Calculated properties

formula, symmetry, method, K_0 [GPa]
orthorhombic CaAgCu2Ni2, "Imm2, orthorhombic", DFT-HSE06, 99